DFT results

| compound | symmetry | system | method | γ_surf [J/m²] |
|---|---|---|---|---|
| hexagonal BaAgP | P6₃/mmc | (112̄0) face, 11.1 Å film | r2SCAN | 0.83 |